Simulation summary

cubic diamond (carbon), (110) slab, 16.4 Å layer with hydrogen surface passivation; rSCAN (remark: doubtful: it includes the strain energy of another functional's geometry); γ (relative to bulk and molecular H2) -0.902 J/m2
SnGe5(001) surface [C2/m], 10.7 Å layer with hydrogen surface passivation; DFT-PBE; γ (relative to bulk and molecular H2) 0.532 J/m2